RPBE on r2SCAN geometries run on AuAl2 (Fm-3m), vacancy-mediated vanadium diffusion, on the Al sublattice, in a pair with one Al vacancy finished: magnetic moment of V in the lowest-energy state = 1.68 μB